Relaxed structures from a DFT study of an adlayer of atomic O on Al-terminated D023-ZrAl3(110)

They can include metastable forms and reference structures, such as a clean host or a free molecule. Learned potentials proposed many of the starting structures, and made any amorphous part.

A slab (Al66O9Zr18), relaxed in rev-vdW-DF2 with the first 48 atoms held:
93
Lattice="12.1265 0 0 -0.2084 12.1247 0 0 0 25" pbc="T T F"
Al 6.063 0 6
Al 0.993 1.01 6
Al 8.05 2.021 6
Al 2.979 3.031 6
Al 10.036 4.042 6
Al 4.966 5.052 6
Al -0.104 6.062 6
Al 6.952 7.073 6
Al 1.882 8.083 6
Al 8.938 9.094 6
Al 3.869 10.104 6
Al 10.925 11.114 6
Al 3.529 0.505 7.417
Zr 10.662 1.439 7.417
Zr 5.437 2.602 7.417
Al 0.444 3.537 7.417
Al 7.502 4.546 7.417
Zr 2.508 5.481 7.417
Zr 9.41 6.644 7.417
Al 4.416 7.579 7.417
Al 11.474 8.588 7.417
Zr 6.481 9.523 7.417
Zr 1.256 10.685 7.417
Al 8.389 11.62 7.417
Al 6.063 0 8.834
Al 0.993 1.01 8.834
Al 8.05 2.021 8.834
Al 2.979 3.031 8.834
Al 10.036 4.042 8.834
Al 4.966 5.052 8.834
Al -0.104 6.062 8.834
Al 6.952 7.073 8.834
Al 1.882 8.083 8.834
Al 8.938 9.094 8.834
Al 3.869 10.104 8.834
Al 10.925 11.114 8.834
Zr 3.451 0.581 10.25
Al 10.584 1.516 10.25
Al 5.515 2.525 10.25
Zr 0.522 3.46 10.25
Zr 7.423 4.623 10.25
Al 2.43 5.558 10.25
Al 9.488 6.567 10.25
Zr 4.495 7.502 10.25
Zr 11.396 8.665 10.25
Al 6.403 9.599 10.25
Al 1.334 10.608 10.25
Zr 8.467 11.543 10.25
Al 8.094 2.005 11.602
Al 10.058 4.013 11.641
Al -0.105 6.069 11.638
Al 1.871 8.101 11.648
Al 3.845 10.1 11.634
Al 5.864 12.115 11.595
Al 1.017 1.049 11.745
Al 6.936 7.07 11.724
Al 2.957 3.023 11.811
Al 4.965 5.07 11.77
Al 8.943 9.104 11.759
Al 10.891 11.082 11.755
Zr 5.504 2.558 13.018
Zr 10.677 1.408 13.149
Al 0.396 3.56 13.125
Zr 9.404 6.591 13.082
Zr 6.423 9.562 13.1
Zr 1.229 10.735 13.145
Al 3.522 0.545 13.154
Al 7.493 4.545 13.226
Al 4.442 7.586 13.219
Al 11.421 8.599 13.169
Al 8.411 11.561 13.204
Zr 2.524 5.49 13.298
Al 6.094 0.134 14.321
Al 7.991 1.921 14.294
Al 9.97 4.005 14.35
Al 1.875 8.158 14.34
Al 3.835 10.16 14.321
Al 11.96 6.08 14.363
Al 6.88 7.019 14.536
Al 1.196 1.276 14.623
Al 5.166 5.039 14.603
Al 8.789 8.952 14.678
Al 10.745 10.908 14.658
O 12.12 0.045 14.939
O 5.407 10.666 14.932
O 9.582 2.389 14.956
Al 3.481 2.957 14.965
O 1.348 6.64 15.027
O 2.286 9.721 15.037
O 3.445 4.756 15.121
O 10.464 5.522 15.068
O 2.204 2.1 15.741
O 9.783 9.943 15.707

A slab (Al66O12Zr18), relaxed in rev-vdW-DF2 with the first 48 atoms held:
96
Lattice="12.1265 0 0 -0.2084 12.1247 0 0 0 25" pbc="T T F"
Al 6.063 0 6
Al 0.993 1.01 6
Al 8.05 2.021 6
Al 2.979 3.031 6
Al 10.036 4.042 6
Al 4.966 5.052 6
Al -0.104 6.062 6
Al 6.952 7.073 6
Al 1.882 8.083 6
Al 8.938 9.094 6
Al 3.869 10.104 6
Al 10.925 11.114 6
Al 3.529 0.505 7.417
Zr 10.662 1.439 7.417
Zr 5.437 2.602 7.417
Al 0.444 3.537 7.417
Al 7.502 4.546 7.417
Zr 2.508 5.481 7.417
Zr 9.41 6.644 7.417
Al 4.416 7.579 7.417
Al 11.474 8.588 7.417
Zr 6.481 9.523 7.417
Zr 1.256 10.685 7.417
Al 8.389 11.62 7.417
Al 6.063 0 8.834
Al 0.993 1.01 8.834
Al 8.05 2.021 8.834
Al 2.979 3.031 8.834
Al 10.036 4.042 8.834
Al 4.966 5.052 8.834
Al -0.104 6.062 8.834
Al 6.952 7.073 8.834
Al 1.882 8.083 8.834
Al 8.938 9.094 8.834
Al 3.869 10.104 8.834
Al 10.925 11.114 8.834
Zr 3.451 0.581 10.25
Al 10.584 1.516 10.25
Al 5.515 2.525 10.25
Zr 0.522 3.46 10.25
Zr 7.423 4.623 10.25
Al 2.43 5.558 10.25
Al 9.488 6.567 10.25
Zr 4.495 7.502 10.25
Zr 11.396 8.665 10.25
Al 6.403 9.599 10.25
Al 1.334 10.608 10.25
Zr 8.467 11.543 10.25
Al 10.065 4.055 11.592
Al -0.085 6.079 11.607
Al 1.871 8.081 11.603
Al 8.054 2.037 11.72
Al 4.978 5.055 11.729
Al 6.937 7.085 11.684
Al 8.966 9.124 11.691
Al 3.858 10.09 11.656
Al 10.925 11.11 11.736
Al 5.844 12.104 11.722
Al 0.982 1.016 11.765
Al 2.948 2.989 11.813
Al 3.538 0.393 13
Zr 5.448 2.571 12.993
Zr 9.418 6.712 13.027
Zr 6.468 9.51 13.046
Zr 10.608 1.56 13.121
Al 7.555 4.736 13.062
Al 0.481 3.564 13.219
Zr 2.621 5.432 13.222
Al 11.409 8.642 13.212
Zr 1.23 10.656 13.211
Al 4.484 7.562 13.253
Al 8.055 11.854 13.855
Al 10.188 4.296 14.274
Al -0.082 6.136 14.303
Al 1.814 7.945 14.294
O 9.934 0.031 14.44
O 6.709 3.747 14.495
Al 3.932 10.138 14.505
O 7.729 10.236 14.533
Al 1.135 1.142 14.644
Al 7.937 2.396 14.572
Al 6.984 7.029 14.557
Al 5.328 5.146 14.767
Al 8.931 8.911 14.886
O 2.319 9.533 14.883
Al 10.917 10.916 14.934
O 7.279 0.815 15.028
O 9.558 2.807 15.006
Al 5.512 0.441 15.055
Al 3.268 2.92 15.12
O 0.347 11.672 15.108
O 4.807 2.055 15.18
O 3.676 4.633 15.175
O 4.836 11.045 15.67
O 1.933 2.123 15.808
O 10.155 9.674 15.838

A slab (Al66O12Zr18), relaxed in rev-vdW-DF2 with the first 48 atoms held:
96
Lattice="12.1265 0 0 -0.2084 12.1247 0 0 0 25" pbc="T T F"
Al 6.063 0 6
Al 0.993 1.01 6
Al 8.05 2.021 6
Al 2.979 3.031 6
Al 10.036 4.042 6
Al 4.966 5.052 6
Al -0.104 6.062 6
Al 6.952 7.073 6
Al 1.882 8.083 6
Al 8.938 9.094 6
Al 3.869 10.104 6
Al 10.925 11.114 6
Al 3.529 0.505 7.417
Zr 10.662 1.439 7.417
Zr 5.437 2.602 7.417
Al 0.444 3.537 7.417
Al 7.502 4.546 7.417
Zr 2.508 5.481 7.417
Zr 9.41 6.644 7.417
Al 4.416 7.579 7.417
Al 11.474 8.588 7.417
Zr 6.481 9.523 7.417
Zr 1.256 10.685 7.417
Al 8.389 11.62 7.417
Al 6.063 0 8.834
Al 0.993 1.01 8.834
Al 8.05 2.021 8.834
Al 2.979 3.031 8.834
Al 10.036 4.042 8.834
Al 4.966 5.052 8.834
Al -0.104 6.062 8.834
Al 6.952 7.073 8.834
Al 1.882 8.083 8.834
Al 8.938 9.094 8.834
Al 3.869 10.104 8.834
Al 10.925 11.114 8.834
Zr 3.451 0.581 10.25
Al 10.584 1.516 10.25
Al 5.515 2.525 10.25
Zr 0.522 3.46 10.25
Zr 7.423 4.623 10.25
Al 2.43 5.558 10.25
Al 9.488 6.567 10.25
Zr 4.495 7.502 10.25
Zr 11.396 8.665 10.25
Al 6.403 9.599 10.25
Al 1.334 10.608 10.25
Zr 8.467 11.543 10.25
Al 10.059 4.06 11.636
Al -0.08 6.079 11.6
Al 1.883 8.075 11.615
Al 3.86 10.092 11.578
Al 6.037 0.015 11.712
Al 0.984 1.024 11.731
Al 4.981 5.065 11.72
Al 6.946 7.112 11.724
Al 8.951 9.112 11.698
Al 10.923 11.102 11.736
Al 8.069 2.022 11.765
Al 2.953 3.002 11.772
Al 3.458 0.471 12.987
Zr 5.422 2.58 12.97
Zr 10.664 1.528 13.099
Al 7.579 4.705 13.058
Zr 9.486 6.687 13.089
Zr 1.23 10.707 13.138
Al 0.503 3.535 13.21
Zr 2.627 5.411 13.218
Al 11.451 8.677 13.201
Zr 6.409 9.572 13.157
Al 4.494 7.534 13.276
Al 8.267 11.88 13.848
Al 10.177 4.138 14.344
Al 0.093 6.21 14.305
Al 1.921 8.074 14.302
Al 3.74 10 14.258
O 7.936 10.245 14.43
O 10.11 0.073 14.529
O 6.649 3.736 14.491
Al 7.888 2.382 14.635
Al 7.013 7.055 14.554
Al 5.664 0.297 14.726
Al 1.153 1.132 14.678
Al 5.328 5.152 14.725
O 10.627 5.731 14.926
Al 9.04 8.902 14.899
O 7.387 0.722 15.013
O 5.214 10.705 14.955
Al 11.024 10.887 14.99
O 0.483 11.603 15.115
O 4.876 1.83 15.174
Al 3.384 2.771 15.213
O 9.421 2.86 15.239
O 3.743 4.49 15.164
O 1.996 2.05 15.868
O 10.244 9.653 15.893

A slab (Al66O12Zr18), relaxed in rev-vdW-DF2 with the first 48 atoms held:
96
Lattice="12.1265 0 0 -0.2084 12.1247 0 0 0 25" pbc="T T F"
Al 6.063 0 6
Al 0.993 1.01 6
Al 8.05 2.021 6
Al 2.979 3.031 6
Al 10.036 4.042 6
Al 4.966 5.052 6
Al -0.104 6.062 6
Al 6.952 7.073 6
Al 1.882 8.083 6
Al 8.938 9.094 6
Al 3.869 10.104 6
Al 10.925 11.114 6
Al 3.529 0.505 7.417
Zr 10.662 1.439 7.417
Zr 5.437 2.602 7.417
Al 0.444 3.537 7.417
Al 7.502 4.546 7.417
Zr 2.508 5.481 7.417
Zr 9.41 6.644 7.417
Al 4.416 7.579 7.417
Al 11.474 8.588 7.417
Zr 6.481 9.523 7.417
Zr 1.256 10.685 7.417
Al 8.389 11.62 7.417
Al 6.063 0 8.834
Al 0.993 1.01 8.834
Al 8.05 2.021 8.834
Al 2.979 3.031 8.834
Al 10.036 4.042 8.834
Al 4.966 5.052 8.834
Al -0.104 6.062 8.834
Al 6.952 7.073 8.834
Al 1.882 8.083 8.834
Al 8.938 9.094 8.834
Al 3.869 10.104 8.834
Al 10.925 11.114 8.834
Zr 3.451 0.581 10.25
Al 10.584 1.516 10.25
Al 5.515 2.525 10.25
Zr 0.522 3.46 10.25
Zr 7.423 4.623 10.25
Al 2.43 5.558 10.25
Al 9.488 6.567 10.25
Zr 4.495 7.502 10.25
Zr 11.396 8.665 10.25
Al 6.403 9.599 10.25
Al 1.334 10.608 10.25
Zr 8.467 11.543 10.25
Al 6.051 0.002 11.625
Al 8.043 2.03 11.624
Al 10.044 4.049 11.633
Al 12.016 6.065 11.634
Al 1.876 8.085 11.634
Al 3.857 10.092 11.633
Al 1.014 1.015 11.787
Al 2.958 3.014 11.784
Al 4.979 5.071 11.784
Al 6.945 7.049 11.787
Al 8.961 9.101 11.78
Al 10.914 11.088 11.779
Al 3.582 0.473 13.123
Zr 10.62 1.46 13.058
Zr 5.477 2.556 13.062
Al 0.407 3.537 13.134
Al 7.527 4.487 13.123
Al 4.41 7.609 13.134
Al 11.541 8.515 13.077
Zr 6.454 9.558 13.058
Zr 2.522 5.461 13.244
Al 8.357 11.646 13.155
Zr 9.393 6.654 13.281
Zr 1.238 10.695 13.282
Al 8.056 2.006 14.363
Al 10.039 4.002 14.363
Al -0.086 6.029 14.363
Al 1.91 8.059 14.363
Al 3.901 10.095 14.363
Al 5.864 12.111 14.363
Al 0.74 1.156 14.821
Al 3.183 2.872 14.791
Al 5.122 4.845 14.79
Al 6.796 7.317 14.822
Al 8.698 9.251 14.831
Al 10.757 11.347 14.833
O 6.52 1.531 15.036
O 10.517 5.532 15.042
O 2.379 9.59 15.042
O 9.553 2.503 15.095
O 3.365 4.633 15.072
O 1.399 6.564 15.082
O 8.575 7.475 15.089
O 5.392 10.606 15.095
O 0.404 11.499 15.089
O 1.971 2.014 15.643
O 5.959 6.071 15.643
O 9.896 10.133 15.681

A slab (Al66O12Zr18), relaxed in rev-vdW-DF2 with the first 48 atoms held:
96
Lattice="12.1265 0 0 -0.2084 12.1247 0 0 0 25" pbc="T T F"
Al 6.063 0 6
Al 0.993 1.01 6
Al 8.05 2.021 6
Al 2.979 3.031 6
Al 10.036 4.042 6
Al 4.966 5.052 6
Al -0.104 6.062 6
Al 6.952 7.073 6
Al 1.882 8.083 6
Al 8.938 9.094 6
Al 3.869 10.104 6
Al 10.925 11.114 6
Al 3.529 0.505 7.417
Zr 10.662 1.439 7.417
Zr 5.437 2.602 7.417
Al 0.444 3.537 7.417
Al 7.502 4.546 7.417
Zr 2.508 5.481 7.417
Zr 9.41 6.644 7.417
Al 4.416 7.579 7.417
Al 11.474 8.588 7.417
Zr 6.481 9.523 7.417
Zr 1.256 10.685 7.417
Al 8.389 11.62 7.417
Al 6.063 0 8.834
Al 0.993 1.01 8.834
Al 8.05 2.021 8.834
Al 2.979 3.031 8.834
Al 10.036 4.042 8.834
Al 4.966 5.052 8.834
Al -0.104 6.062 8.834
Al 6.952 7.073 8.834
Al 1.882 8.083 8.834
Al 8.938 9.094 8.834
Al 3.869 10.104 8.834
Al 10.925 11.114 8.834
Zr 3.451 0.581 10.25
Al 10.584 1.516 10.25
Al 5.515 2.525 10.25
Zr 0.522 3.46 10.25
Zr 7.423 4.623 10.25
Al 2.43 5.558 10.25
Al 9.488 6.567 10.25
Zr 4.495 7.502 10.25
Zr 11.396 8.665 10.25
Al 6.403 9.599 10.25
Al 1.334 10.608 10.25
Zr 8.467 11.543 10.25
Al 6.009 0.029 11.634
Al 10.055 4.06 11.641
Al -0.066 6.064 11.643
Al 1.893 8.065 11.641
Al 3.863 10.091 11.633
Al 7.978 2.026 11.688
Al 2.943 2.984 11.716
Al 5.019 5.086 11.715
Al 0.994 1.01 11.814
Al 6.973 7.086 11.786
Al 8.972 9.122 11.774
Al 10.933 11.118 11.771
Al 7.677 4.677 12.943
Zr 6.465 9.59 13.05
Al 3.529 0.463 13.096
Zr 10.56 1.502 13.076
Zr 5.354 2.606 13.137
Al 11.539 8.581 13.131
Al 0.491 3.49 13.16
Zr 2.64 5.4 13.152
Al 4.557 7.501 13.198
Al 8.319 11.715 13.171
Zr 9.49 6.715 13.308
Zr 1.258 10.666 13.306
Al 0.04 6.08 14.335
Al 2.037 7.959 14.327
Al 3.934 10.047 14.344
O 6.791 3.924 14.355
Al 10.238 4 14.397
Al 5.875 12.101 14.355
Al 7.828 2.304 14.567
Al 2.807 2.749 14.623
Al 8.921 9.33 14.642
Al 10.724 11.17 14.633
Al 5.384 5.099 14.807
Al 0.546 1.067 14.949
O 4.074 3.937 14.905
Al 6.918 7.526 14.943
O 10.64 5.576 15.025
O 2.409 9.521 15.011
O 6.345 1.533 15.074
O 1.602 6.42 15.061
O 8.716 7.579 15.117
O 5.382 10.617 15.109
O 0.349 11.392 15.105
O 9.397 2.687 15.164
O 1.809 1.93 15.748
O 6.077 6.294 15.809

A slab (Al66O15Zr18), relaxed in rev-vdW-DF2 with the first 48 atoms held:
99
Lattice="12.1265 0 0 -0.2084 12.1247 0 0 0 25" pbc="T T F"
Al 6.063 0 6
Al 0.993 1.01 6
Al 8.05 2.021 6
Al 2.979 3.031 6
Al 10.036 4.042 6
Al 4.966 5.052 6
Al -0.104 6.062 6
Al 6.952 7.073 6
Al 1.882 8.083 6
Al 8.938 9.094 6
Al 3.869 10.104 6
Al 10.925 11.114 6
Al 3.529 0.505 7.417
Zr 10.662 1.439 7.417
Zr 5.437 2.602 7.417
Al 0.444 3.537 7.417
Al 7.502 4.546 7.417
Zr 2.508 5.481 7.417
Zr 9.41 6.644 7.417
Al 4.416 7.579 7.417
Al 11.474 8.588 7.417
Zr 6.481 9.523 7.417
Zr 1.256 10.685 7.417
Al 8.389 11.62 7.417
Al 6.063 0 8.834
Al 0.993 1.01 8.834
Al 8.05 2.021 8.834
Al 2.979 3.031 8.834
Al 10.036 4.042 8.834
Al 4.966 5.052 8.834
Al -0.104 6.062 8.834
Al 6.952 7.073 8.834
Al 1.882 8.083 8.834
Al 8.938 9.094 8.834
Al 3.869 10.104 8.834
Al 10.925 11.114 8.834
Zr 3.451 0.581 10.25
Al 10.584 1.516 10.25
Al 5.515 2.525 10.25
Zr 0.522 3.46 10.25
Zr 7.423 4.623 10.25
Al 2.43 5.558 10.25
Al 9.488 6.567 10.25
Zr 4.495 7.502 10.25
Zr 11.396 8.665 10.25
Al 6.403 9.599 10.25
Al 1.334 10.608 10.25
Zr 8.467 11.543 10.25
Al 10.061 4.056 11.617
Al -0.071 6.086 11.63
Al 1.891 8.07 11.639
Al 3.856 10.093 11.608
Al 6.034 0.005 11.722
Al 0.983 1.02 11.743
Al 4.99 5.081 11.736
Al 6.939 7.107 11.718
Al 8.957 9.105 11.688
Al 10.929 11.094 11.738
Al 8.045 2.024 11.758
Al 2.944 3.006 11.771
Al 3.48 0.483 13
Zr 5.399 2.589 12.983
Al 7.561 4.685 13.039
Zr 10.635 1.522 13.104
Al 0.44 3.56 13.143
Zr 9.441 6.694 13.09
Zr 6.452 9.572 13.136
Al 4.516 7.527 13.184
Al 11.464 8.646 13.161
Zr 1.245 10.698 13.202
Zr 2.657 5.39 13.317
Al 8.253 11.839 13.859
Al 10.13 4.144 14.318
Al -0.05 6.119 14.339
Al 1.917 8.046 14.322
Al 3.886 10.075 14.275
O 7.953 10.191 14.45
O 10.093 0.042 14.515
O 6.639 3.754 14.505
Al 7.863 2.371 14.599
Al 1.143 1.182 14.657
Al 7.156 7.024 14.676
Al 5.674 0.306 14.768
Al 5.308 5.071 14.889
Al 9.115 8.893 14.909
O 7.404 0.713 15.005
O 10.536 5.685 15.037
O 2.377 9.584 14.998
O 5.312 10.717 15.041
Al 11.028 10.902 15.016
O 9.463 2.754 15.108
O 1.504 6.506 15.057
O 0.454 11.666 15.097
O 3.712 4.401 15.168
O 4.936 1.837 15.271
Al 3.406 2.683 15.301
O 6.145 6.224 15.829
O 1.968 2.036 15.903
O 10.286 9.657 15.922

A slab (Al66O15Zr18), relaxed in rev-vdW-DF2 with the first 48 atoms held:
99
Lattice="12.1265 0 0 -0.2084 12.1247 0 0 0 25" pbc="T T F"
Al 6.063 0 6
Al 0.993 1.01 6
Al 8.05 2.021 6
Al 2.979 3.031 6
Al 10.036 4.042 6
Al 4.966 5.052 6
Al -0.104 6.062 6
Al 6.952 7.073 6
Al 1.882 8.083 6
Al 8.938 9.094 6
Al 3.869 10.104 6
Al 10.925 11.114 6
Al 3.529 0.505 7.417
Zr 10.662 1.439 7.417
Zr 5.437 2.602 7.417
Al 0.444 3.537 7.417
Al 7.502 4.546 7.417
Zr 2.508 5.481 7.417
Zr 9.41 6.644 7.417
Al 4.416 7.579 7.417
Al 11.474 8.588 7.417
Zr 6.481 9.523 7.417
Zr 1.256 10.685 7.417
Al 8.389 11.62 7.417
Al 6.063 0 8.834
Al 0.993 1.01 8.834
Al 8.05 2.021 8.834
Al 2.979 3.031 8.834
Al 10.036 4.042 8.834
Al 4.966 5.052 8.834
Al -0.104 6.062 8.834
Al 6.952 7.073 8.834
Al 1.882 8.083 8.834
Al 8.938 9.094 8.834
Al 3.869 10.104 8.834
Al 10.925 11.114 8.834
Zr 3.451 0.581 10.25
Al 10.584 1.516 10.25
Al 5.515 2.525 10.25
Zr 0.522 3.46 10.25
Zr 7.423 4.623 10.25
Al 2.43 5.558 10.25
Al 9.488 6.567 10.25
Zr 4.495 7.502 10.25
Zr 11.396 8.665 10.25
Al 6.403 9.599 10.25
Al 1.334 10.608 10.25
Zr 8.467 11.543 10.25
Al 0.983 0.983 11.643
Al 8.087 2.022 11.633
Al 11.983 6.155 11.595
Al 1.862 8.079 11.65
Al 3.821 10.101 11.628
Al 5.768 12.067 11.597
Al 2.945 3.027 11.732
Al 10.089 4.059 11.749
Al 4.961 5.051 11.705
Al 8.948 9.063 11.705
Al 6.915 7.063 11.785
Al 10.884 11.071 11.764
Zr 5.449 2.472 12.889
Zr 10.631 1.454 13.004
Zr 6.419 9.613 13.03
Al 7.54 4.539 13.077
Al 3.375 0.665 13.169
Al 0.399 3.496 13.158
Zr 2.591 5.455 13.238
Zr 9.381 6.681 13.228
Al 4.388 7.635 13.233
Al 11.396 8.683 13.224
Zr 1.203 10.766 13.156
Al 8.075 12.12 13.786
O 0.86 4.796 14.267
Al 3.819 10.2 14.335
O -0.007 2.203 14.364
O 6.339 3.776 14.418
Al 1.832 8.167 14.366
O 7.785 10.421 14.387
O 9.889 0.299 14.601
Al -0.102 6.276 14.55
O 7.046 0.984 14.693
Al 5.068 5.13 14.722
Al 6.723 7.24 14.754
Al 9.049 9.188 14.839
Al 9.428 4.202 14.897
Al 5.343 0.354 15.01
Al 1.286 1.121 14.954
Al 10.887 11.155 14.991
O 3.614 4.262 15.131
O 10.464 5.605 15.059
O 8.381 7.616 15.128
O 0.412 11.637 15.144
Al 3.703 2.579 15.607
Al 6.984 2.551 15.622
O 5.901 6.167 15.801
O 10.17 9.913 15.906
O 8.525 3.216 16.006
O 2.322 1.764 16.158
O 5.319 1.956 16.172

A slab (Al66O15Zr18), relaxed in rev-vdW-DF2 with the first 48 atoms held:
99
Lattice="12.1265 0 0 -0.2084 12.1247 0 0 0 25" pbc="T T F"
Al 6.063 0 6
Al 0.993 1.01 6
Al 8.05 2.021 6
Al 2.979 3.031 6
Al 10.036 4.042 6
Al 4.966 5.052 6
Al -0.104 6.062 6
Al 6.952 7.073 6
Al 1.882 8.083 6
Al 8.938 9.094 6
Al 3.869 10.104 6
Al 10.925 11.114 6
Al 3.529 0.505 7.417
Zr 10.662 1.439 7.417
Zr 5.437 2.602 7.417
Al 0.444 3.537 7.417
Al 7.502 4.546 7.417
Zr 2.508 5.481 7.417
Zr 9.41 6.644 7.417
Al 4.416 7.579 7.417
Al 11.474 8.588 7.417
Zr 6.481 9.523 7.417
Zr 1.256 10.685 7.417
Al 8.389 11.62 7.417
Al 6.063 0 8.834
Al 0.993 1.01 8.834
Al 8.05 2.021 8.834
Al 2.979 3.031 8.834
Al 10.036 4.042 8.834
Al 4.966 5.052 8.834
Al -0.104 6.062 8.834
Al 6.952 7.073 8.834
Al 1.882 8.083 8.834
Al 8.938 9.094 8.834
Al 3.869 10.104 8.834
Al 10.925 11.114 8.834
Zr 3.451 0.581 10.25
Al 10.584 1.516 10.25
Al 5.515 2.525 10.25
Zr 0.522 3.46 10.25
Zr 7.423 4.623 10.25
Al 2.43 5.558 10.25
Al 9.488 6.567 10.25
Zr 4.495 7.502 10.25
Zr 11.396 8.665 10.25
Al 6.403 9.599 10.25
Al 1.334 10.608 10.25
Zr 8.467 11.543 10.25
Al 10.068 4.076 11.608
Al -0.086 6.105 11.633
Al 1.877 8.08 11.635
Al 3.849 10.1 11.615
Al 6.035 0.018 11.73
Al 0.993 1.013 11.716
Al 8.055 2.041 11.716
Al 4.976 5.082 11.742
Al 8.964 9.09 11.715
Al 10.924 11.081 11.734
Al 2.937 3.001 11.764
Al 6.943 7.101 11.764
Al 3.468 0.49 13.003
Zr 10.644 1.51 13.031
Zr 5.393 2.578 12.983
Al 7.509 4.687 13.046
Al 0.442 3.532 13.146
Zr 6.441 9.614 13.104
Zr 9.431 6.677 13.214
Al 4.453 7.578 13.166
Al 11.406 8.68 13.177
Zr 1.234 10.709 13.202
Zr 2.614 5.396 13.291
Al 8.243 11.91 13.816
Al 9.998 3.989 14.313
Al -0.051 6.001 14.325
Al 1.857 8.067 14.32
Al 3.88 10.122 14.299
O 7.968 10.248 14.418
O 6.56 3.731 14.479
O 10.064 0.176 14.555
Al 1.128 1.22 14.633
Al 7.968 2.498 14.652
Al 6.795 7.174 14.728
Al 5.69 0.34 14.785
Al 5.228 5.022 14.858
O 7.415 0.825 14.968
O 10.525 5.54 14.976
Al 9.201 9.071 14.964
O 2.37 9.591 14.994
Al 11.016 11.035 15.041
O 3.623 4.39 15.142
O 1.453 6.529 15.05
O 8.467 7.514 15.114
O 5.303 10.76 15.078
O 0.475 11.701 15.089
O 4.882 1.835 15.269
Al 3.354 2.677 15.314
O 1.911 2.051 15.921
O 5.974 6.176 15.859
O 10.295 9.848 16.027

A slab (Al66O15Zr18), relaxed in rev-vdW-DF2 with the first 48 atoms held:
99
Lattice="12.1265 0 0 -0.2084 12.1247 0 0 0 25" pbc="T T F"
Al 6.063 0 6
Al 0.993 1.01 6
Al 8.05 2.021 6
Al 2.979 3.031 6
Al 10.036 4.042 6
Al 4.966 5.052 6
Al -0.104 6.062 6
Al 6.952 7.073 6
Al 1.882 8.083 6
Al 8.938 9.094 6
Al 3.869 10.104 6
Al 10.925 11.114 6
Al 3.529 0.505 7.417
Zr 10.662 1.439 7.417
Zr 5.437 2.602 7.417
Al 0.444 3.537 7.417
Al 7.502 4.546 7.417
Zr 2.508 5.481 7.417
Zr 9.41 6.644 7.417
Al 4.416 7.579 7.417
Al 11.474 8.588 7.417
Zr 6.481 9.523 7.417
Zr 1.256 10.685 7.417
Al 8.389 11.62 7.417
Al 6.063 0 8.834
Al 0.993 1.01 8.834
Al 8.05 2.021 8.834
Al 2.979 3.031 8.834
Al 10.036 4.042 8.834
Al 4.966 5.052 8.834
Al -0.104 6.062 8.834
Al 6.952 7.073 8.834
Al 1.882 8.083 8.834
Al 8.938 9.094 8.834
Al 3.869 10.104 8.834
Al 10.925 11.114 8.834
Zr 3.451 0.581 10.25
Al 10.584 1.516 10.25
Al 5.515 2.525 10.25
Zr 0.522 3.46 10.25
Zr 7.423 4.623 10.25
Al 2.43 5.558 10.25
Al 9.488 6.567 10.25
Zr 4.495 7.502 10.25
Zr 11.396 8.665 10.25
Al 6.403 9.599 10.25
Al 1.334 10.608 10.25
Zr 8.467 11.543 10.25
Al 10.063 4.069 11.617
Al -0.077 6.083 11.637
Al 1.882 8.07 11.635
Al 3.866 10.091 11.607
Al 6.049 0 11.739
Al 0.972 1.027 11.699
Al 8.048 2.044 11.747
Al 8.973 9.11 11.736
Al 10.931 11.106 11.693
Al 2.935 2.996 11.777
Al 4.982 5.075 11.756
Al 6.948 7.096 11.755
Al 3.475 0.458 12.989
Zr 5.388 2.57 12.984
Zr 10.639 1.505 13.11
Al 0.465 3.524 13.144
Al 7.532 4.671 13.051
Zr 6.434 9.578 13.112
Zr 1.247 10.7 13.096
Zr 9.427 6.7 13.207
Al 4.449 7.573 13.173
Al 11.451 8.646 13.164
Zr 2.633 5.381 13.318
Al 8.206 11.797 13.853
Al 10.125 4.097 14.308
Al -0.027 6.08 14.33
Al 1.866 8.086 14.334
Al 3.842 10.088 14.29
O 10.055 0.022 14.46
O 6.62 3.7 14.537
O 7.929 10.157 14.495
Al 1.151 0.954 14.594
Al 7.873 2.35 14.592
Al 6.834 7.13 14.733
Al 5.656 0.297 14.784
Al 5.259 4.948 14.927
Al 11.199 11.048 14.93
O 7.385 0.703 15.005
O 10.577 5.615 15.027
Al 9.247 9.066 14.991
O 2.313 9.635 15.008
O 9.479 2.701 15.108
O 1.505 6.527 15.056
O 8.501 7.507 15.13
O 5.257 10.721 15.075
O 4.862 1.81 15.242
Al 3.301 2.621 15.219
O 3.628 4.345 15.163
O 1.9 1.893 15.839
O 5.983 6.161 15.869
O 10.46 9.841 15.917
